{"formula": "rutile tin dioxide", "sg": "P42/mnm, no. 136", "case": "pair made of indium substituting for tin and nitrogen substituting for oxygen, charge +3, spin 1/2, about C1 symmetry, nucleus: Sn with 6 O at 2.00 to 2.24 Å, 3.16 Å from the atom with the most spin", "xc": "PBEsol on HSE06 geometries", "remark": "the isotropic part lacks core polarization", "isotropic component of the tin-119 hyperfine tensor [MHz]": -374, "A_dip(¹¹⁹Sn) (A∥ = A_iso + 2A_dip) [MHz]": -19.4}